{"compound": "rock salt cadmium selenide", "system": "Na_Cd center, 1 of 16 replaced", "method": "PBEsol", "theoretical occupied-unoccupied gap [eV]": 0.000}
{"compound": "antiperovskite Ca3SnO", "space_group": "Pm-3m", "system": "Sb substituting for Ca, 1 in 21", "method": "r²SCAN+D3(BJ)-ATM", "theoretical occupied-unoccupied gap [eV]": 0.000}
{"compound": "Pd2Se3", "system": "neutral Pd-on-Se antisite (3-fold site) in a sheet, 20-atom cell", "method": "PBEsol", "theoretical occupied-unoccupied gap [eV]": 0.114}
{"compound": "Br5 Cs1 Sn2", "space_group": "Fmmm", "system": "V_Sn⁰ center, 32-site supercell", "method": "r²SCAN0", "theoretical occupied-unoccupied gap [eV]": 2.623}
{"compound": "Al6 C3 N2", "space_group": "R-3m", "method": "HSE06", "theoretical occupied-unoccupied gap [eV]": 0.384}
{"compound": "Ge3 Si5 Sn6", "space_group": "Cm", "system": "Ga_Sn center (site 3 of 6), 1 of 18 replaced", "method": "HSE06", "theoretical occupied-unoccupied gap [eV]": 0.000}
{"compound": "ordered AlAs0.25Sb0.75", "space_group": "P3m1", "system": "V_Sb⁰ center (site 2 of 3), 72-site supercell", "method": "LDA", "remark": "doubtful: the moment doesn't fit the electron count, so bands are partly filled on this k-mesh", "theoretical occupied-unoccupied gap [eV]": 0.000}
{"compound": "zinc-blende BeS", "space_group": "F-43m", "system": "Rh substituting for Be, 1 in 27", "method": "r²SCAN0", "theoretical occupied-unoccupied gap [eV]": 2.820, "total magnetization of the cell [Bohr magnetons]": 3, "largest single-site spin moment (m_max) [Bohr magnetons]": 1.840}
{"compound": "Al1 As2 B4 P3", "space_group": "R3m", "method": "SG4", "theoretical occupied-unoccupied gap [eV]": 0.000}
{"compound": "Cu1 F1 H1 O1", "space_group": "P2_1/c", "method": "r²SCAN+D4", "theoretical occupied-unoccupied gap [eV]": 1.487}
{"compound": "Cd1 Ga2 Se2 Te2", "space_group": "C2", "system": "As_Te center, 1 of 10 replaced", "method": "r2SCAN", "theoretical occupied-unoccupied gap [eV]": 0.618}
{"compound": "hexagonal lithium manganese borate", "system": "Pb_Li center, 1 of 6 replaced", "method": "WC", "remark": "not the ground state", "theoretical occupied-unoccupied gap [eV]": 0.452}
{"compound": "Ag2 Ge1 Mg1 Te4", "space_group": "I-42m", "system": "Ge_Mg⁰ center, 32-site supercell", "method": "HSE06", "theoretical occupied-unoccupied gap [eV]": 0.000}
{"compound": "hexagonal GaTe", "space_group": "P63/mmc", "system": "Au substituting for Ga, 1 in 16", "method": "r²SCAN+rVV10", "theoretical occupied-unoccupied gap [eV]": 0.000}
{"compound": "I1 Mg4 S4 Te11 Zn12", "space_group": "Cm", "method": "PBEsol+D3", "theoretical occupied-unoccupied gap [eV]": 0.000}
{"compound": "stannite-type CZTSe", "system": "Ge_Se center, with 6.25% germanium", "method": "r2SCAN", "theoretical occupied-unoccupied gap [eV]": 0.000}
{"compound": "silver thiophosphate (Ag3PS4)", "space_group": "Pmn2_1", "system": "Zr_Ag center (site 1 of 2), 1 of 12 replaced", "method": "SCAN+rVV10", "theoretical occupied-unoccupied gap [eV]": 0.276}
{"compound": "Cd2 S2 Te1 Zn1", "space_group": "P3m1", "system": "Ga_Cd center (next to 4 S), 1 of 8 replaced", "method": "PBEsol", "theoretical occupied-unoccupied gap [eV]": 0.000}
{"compound": "Cl1 Fe1 O2 Sr1", "space_group": "C2/m", "system": "V_O⁰ center (3-fold site), 30-site supercell", "method": "HSE06", "remark": "not the ground state", "theoretical occupied-unoccupied gap [eV]": 0.885, "total magnetization of the cell [Bohr magnetons]": 28, "largest single-site spin moment (m_max) [Bohr magnetons]": 4.037}
{"compound": "Cd3 Pb4 S7", "space_group": "Cm", "system": "V_Cd⁰ center (site 3 of 3), 42-site supercell", "method": "HSE06", "theoretical occupied-unoccupied gap [eV]": 0.000}
{"compound": "Ge5 Sn1", "space_group": "P1", "method": "optB88-vdW", "theoretical occupied-unoccupied gap [eV]": 0.000}
{"compound": "Ac2 Fe1 Li1 O6", "space_group": "Fm-3m", "system": "Li_Fe⁰ center, 40-site supercell", "method": "HSE06", "remark": "not the ground state", "theoretical occupied-unoccupied gap [eV]": 0.928, "total magnetization of the cell [Bohr magnetons]": 13, "largest single-site spin moment (m_max) [Bohr magnetons]": 2.784}
{"compound": "C1 Si8 Sn1", "space_group": "P1", "system": "As_Si center (site 1 of 8), 1 of 32 replaced", "method": "HSE06", "theoretical occupied-unoccupied gap [eV]": 0.000}
{"compound": "ordered AlSCl0.5Br0.5", "space_group": "Cm", "system": "V_Br⁰ center, 36-site supercell", "method": "rVV10", "theoretical occupied-unoccupied gap [eV]": 1.049}
{"compound": "Co1 O2 Se2 Sr2 Zn1", "space_group": "Cm", "system": "S_O center (next to 1 Zn), 1 of 8 replaced", "method": "GAM", "theoretical occupied-unoccupied gap [eV]": 0.439}
{"compound": "Cs4Ti3S14", "space_group": "C2/c", "system": "Nb substituting for Ti (8-fold site), 1 in 6", "method": "HSE06", "theoretical occupied-unoccupied gap [eV]": 1.240, "total magnetization of the cell [Bohr magnetons]": 1, "largest single-site spin moment (m_max) [Bohr magnetons]": 0.702}
{"compound": "As1 In6 P4 Sb1", "space_group": "C2", "system": "V_P⁰ center (site 4 of 4), 36-site supercell", "method": "HSE12s", "theoretical occupied-unoccupied gap [eV]": 0.000, "largest single-site spin moment (m_max) [Bohr magnetons]": 0.144}
{"compound": "ordered InTe0.375Se0.5S0.125", "space_group": "Pm", "system": "As_Te center (site 1 of 3), 1 of 6 replaced", "method": "optPBE-vdW", "theoretical occupied-unoccupied gap [eV]": 0.000}
{"compound": "ordered In0.25Al0.75Te", "space_group": "P6_3mc", "system": "Si_Al center (site 2 of 3), 1 of 18 replaced", "method": "HSE06+D3(BJ)", "theoretical occupied-unoccupied gap [eV]": 0.000}
{"compound": "Na1 O6 Ru1 Sr2", "space_group": "P2_1/c", "system": "Na_Sr⁰ center, 40-site supercell", "method": "HISS", "theoretical occupied-unoccupied gap [eV]": 1.388, "total magnetization of the cell [Bohr magnetons]": 3, "largest single-site spin moment (m_max) [Bohr magnetons]": 0.857}
{"compound": "InAl3As2Sb2", "space_group": "R3m", "system": "neutral Sb-on-In antisite, 32-atom cell", "method": "HSE06", "theoretical occupied-unoccupied gap [eV]": 0.081, "total magnetization of the cell [Bohr magnetons]": 0.000, "largest single-site spin moment (m_max) [Bohr magnetons]": 0.000}
{"compound": "Ge11 Si1", "space_group": "C2", "method": "GFN1-xTB (tight binding)", "theoretical occupied-unoccupied gap [eV]": 0.000}